At the harmonic transition-state theory on RPBE//rev-vdW-DF2 level, the reaction Ru(cymene)(chd)* → Ru(cyclo[CH2CHCHCHCHCH])(cymene)* + H* on Ru(0001) precovered with 0.6 cymene per nm² (1.59 nm² cell, chd: 1,3-cyclohexadiene, cymene: p-cymene) (remark: any barrier to entering the layer is left out; may be too fast, as any rise to the separated fragments isn't counted) shows a log10 of the probability of reaction per impinging gas molecule at 300 °C, provided the layer does not block it of -18.9. According to harmonic transition-state theory on RPBE//rev-vdW-DF2, breakdown of Zn(C2H5)2* into Zn(C2H5)* and C2H5* on an Mo(110) surface carrying a preadsorbed F layer of 10.7 atoms per nm² (slab cell with a surface area of 1.12 nm²) (remark: the layer has a lower arrangement that the search missed; the layer rearranges into a higher form than its reference, and a lower one may exist; no saddle, as the path falls straight to the products; may be too fast, as any rise to the separated fragments isn't counted) has a log10 of the probability of reaction per impinging gas molecule at 300 °C, provided the layer does not block it of -6.9. At the harmonic transition-state theory on optB88-vdW//rev-vdW-DF2 level, the reaction Rh(C2H4)2(Cp)* → Rh(cyclo[CCHCHCHCH])(C2H4)2* + H* on Rh(111) precovered with 5.1 H per nm² (slab cell with a surface area of 1.57 nm²) (remark: the same calculation in rev-vdW-DF2 missed its lab check on clean surfaces' barriers; any barrier to entering the layer is left out; may be too fast, as any rise to the separated fragments isn't counted) shows a log10 of the probability of reaction per impinging gas molecule at 300 °C, provided the layer does not block it of 0.0. At the harmonic transition-state theory on r2SCAN+rVV10//rev-vdW-DF2 level, the dissociation of adsorbed HCHO into adsorbed HCO and H on the Ir(111) surface precovered with 1.9 MeCp ligands per nm² (slab cell with a surface area of 1.61 nm²) (remark: the same calculation in rev-vdW-DF2 missed its lab check on clean surfaces' barriers; any barrier to entering the layer is left out; the saddle is mainly another motion than the bond's breaking) shows a log10 of the probability of reaction per impinging gas molecule at 300 °C, provided the layer does not block it of 0.0. According to harmonic transition-state theory on optB88-vdW//rev-vdW-DF2, the reaction Cu(P(CH3)3)(acac)* → Cu(acac)* + P(CH3)3* on Al-terminated θ-CuAl2(001) (acac: acetylacetonate) (remark: the same calculation in rev-vdW-DF2 missed its lab check on barriers; the barrier may be far too high, as the path may not begin at the reactant's lowest pose) has a log10 of the reaction probability per gas-surface collision at 300 °C of 0.0.